D022 NbGa$_{3}$, dilute Tl solute
functional: r2SCAN meta-GGA
enthalpy of solution of Tl: 1.51 eV
solution energy of Tl at the solubility limit: 1.51 eV
relaxation volume of the Tl solute: 9.1 Å³
binding energy E$_{b}$ of the Tl–vacancy pair: 0.27 eV